According to PBE+D3(BJ), a sheet of beta-InSe (P63/mmc) (3 layers) has an ionization potential of 5.52 eV. At the PBEsol level, a 2D form of Ge2SiH shows an ionization potential of 4.56 eV.